r2SCAN run on ordered GeTe0.5Se0.5 (space group R-3m, rhombohedral) finished: formation energy = -0.06 eV per atom
r2SCAN run on Ti2Se (space group Pnnm) finished: formation energy = -0.93 eV per atom